Calculated properties

- a free-standing (100) film of 8 cation layers cut from polar orthorhombic (Pmn21) HfO2, indexed on a 3.4 × 5.1 × 3.8 Å cell, with 3 H2O taken up on each face per 39 Å² cell: r2SCAN+rVV10 (remark: not checked against measurements) tensile (+) or compressive (−) surface stress along the cell's 5.13 Å axis -0.22 N/m, surface stress perpendicular to the 5.13 Å cell edge (tensile positive) 2.27 N/m, magnitude of the surface stress f_xy (x along the 5.13 Å cell edge) 0.02 N/m